First-principles data

HSE06 gives Ir3Se2Te4 (No. 12) (uniaxial strain ε = -0.75% along [100]) a calculated band gap of 0.0 eV.